Calculated properties

We ran DFT (PBEsol) on V3GeC in Cmcm (r²SCAN meta-GGA geometry, axes labelled b, c, a from longest to shortest) and found that its G/A (ballistic) across (001) is 0.641 ×10¹⁵ S/m², its G/A (ballistic) across (100) is 0.388 ×10¹⁵ S/m², its G/A (ballistic) across (010) is 0.403 ×10¹⁵ S/m², its G/A (ballistic) across (110) is 0.394 ×10¹⁵ S/m², its G/A (ballistic) across (101) is 0.466 ×10¹⁵ S/m² and its G/A (ballistic) across (011) is 0.603 ×10¹⁵ S/m². When Y3Tl5 in Cmcm (r2SCAN structure, axes b < a < c) is calculated with DFT (PBEsol), the G/A (ballistic) across (001) is 0.322 ×10¹⁵ S/m², the G/A (ballistic) across (100) is 0.337 ×10¹⁵ S/m², the G/A (ballistic) across (010) is 0.295 ×10¹⁵ S/m², the G/A (ballistic) across (110) is 0.317 ×10¹⁵ S/m², the G/A (ballistic) across (101) is 0.316 ×10¹⁵ S/m² and the G/A (ballistic) across (011) is 0.314 ×10¹⁵ S/m². When AgCa in Cmcm is calculated with DFT (PBEsol) (remark: not checked against measurements), the G/A (ballistic) across (001) is 0.658 ×10¹⁵ S/m², the G/A (ballistic) across (100) is 0.435 ×10¹⁵ S/m², the G/A (ballistic) across (010) is 0.483 ×10¹⁵ S/m², the G/A (ballistic) across (110) is 0.451 ×10¹⁵ S/m², the G/A (ballistic) across (101) is 0.598 ×10¹⁵ S/m² and the G/A (ballistic) across (011) is 0.642 ×10¹⁵ S/m². When ZnRhLa in Pnma (at the r2SCAN equilibrium geometry, lattice constants ordered b < a < c) is calculated with HSE06 hybrid DFT, the G/A (ballistic) across (111) is 0.371 ×10¹⁵ S/m². We ran r2SCAN + spin-orbit coupling on RuSb in Pnma (at the r2SCAN equilibrium geometry, lattice constants ordered b < a < c) and found that its G/A (ballistic) across (111) is 0.646 ×10¹⁵ S/m². We ran HSE06 hybrid DFT on Ni2TaAl in Fm-3m (remark: not checked against measurements; the lattice has imaginary phonons at 295 K in one or more functionals) and found that its G/A (ballistic) across (001) is 0.530 ×10¹⁵ S/m², its G/A (ballistic) across (110) is 0.565 ×10¹⁵ S/m², its G/A (ballistic) across (111) is 0.593 ×10¹⁵ S/m² and its orientation-averaged ballistic conductance per unit area is 0.568 ×10¹⁵ S/m². When PbSc3C in Pm-3m (structure optimized with r2SCAN) is calculated with HSE06 hybrid DFT, the G/A (ballistic) across (001) is 0.399 ×10¹⁵ S/m², the G/A (ballistic) across (110) is 0.360 ×10¹⁵ S/m² and the G/A (ballistic) across (111) is 0.362 ×10¹⁵ S/m². When Ru2CaAs2 in I4/mmm (structure optimized with r2SCAN) is calculated with r2SCAN + spin-orbit coupling, the G/A (ballistic) across (001) is 0.436 ×10¹⁵ S/m², the G/A (ballistic) across (100) is 0.323 ×10¹⁵ S/m², the G/A (ballistic) across (110) is 0.311 ×10¹⁵ S/m², the G/A (ballistic) across (101) is 0.339 ×10¹⁵ S/m² and the G/A (ballistic) across (111) is 0.322 ×10¹⁵ S/m². We ran RPBE on B19 WIr in Pmma (remark: not checked against measurements) and found that its G/A (ballistic) across (111) is 1.01 ×10¹⁵ S/m² and its orientation-averaged ballistic conductance per unit area is 0.972 ×10¹⁵ S/m². We ran HSE06 hybrid DFT on In in I4/mmm (remark: not checked against measurements) and found that its G/A (ballistic) across (001) is 1.08 ×10¹⁵ S/m², its G/A (ballistic) across (100) is 0.977 ×10¹⁵ S/m², its G/A (ballistic) across (110) is 1.04 ×10¹⁵ S/m², its G/A (ballistic) across (101) is 1.02 ×10¹⁵ S/m², its G/A (ballistic) across (111) is 1.03 ×10¹⁵ S/m² and its orientation-averaged ballistic conductance per unit area is 1.02 ×10¹⁵ S/m². When Pd2Si in P-62m (r2SCAN structure) is calculated with HSE06 hybrid DFT, the G/A (ballistic) across (0001) is 0.480 ×10¹⁵ S/m², the G/A (ballistic) across (10-10) is 0.347 ×10¹⁵ S/m², the G/A (ballistic) across (11-20) is 0.354 ×10¹⁵ S/m² and the G/A (ballistic) across (10-11) is 0.441 ×10¹⁵ S/m². When alpha-divanadium carbide (r²SCAN meta-GGA geometry, axes labelled b, c, a from longest to shortest) is calculated with DFT (PBEsol), the G/A (ballistic) across (111) is 0.416 ×10¹⁵ S/m².